crystal; space group; system; theory; remark; ratio to the clean film's ballistic conductance (along the same crystal direction)
NbP; I41md; free-standing 0.66 nm thick (112) film, 6 atomic layers, unlike faces with the top one Nb-terminated, with 3.4 H atoms/nm² adsorbed in an ordered layer on the top face, 300 K, current along [11-1]; PBEsol + non-self-consistent spin-orbit coupling on rescaled r²SCAN geometries; "not checked against measurements; for the clean film: functionals differ widely on its moments"; 0.627
NbAs; I41md; freestanding (100) thin film (t = 0.69 nm), 4 atomic layers, with 2.4 Cl atoms/nm² adsorbed in an ordered layer on the top face, 300 K, current along [010]; PBEsol + non-self-consistent spin-orbit coupling on rescaled r²SCAN geometries; "not checked against measurements; a slightly lower magnetic state may exist; for the clean film: a slightly lower magnetic state may exist"; 0.742
TaP; I41md; freestanding (001) thin film (t = 1.14 nm), 8 atomic layers, unlike faces with the top one Ta-terminated, with 9 Cl atoms/nm² adsorbed in an ordered layer on the top face, 300 K, current along the more conductive in-plane <100> axis; r²SCAN; "not checked against measurements; for the clean film: magnetic here, unlike the bulk, perhaps spuriously; for the clean film: functionals differ widely on its moments"; 1.38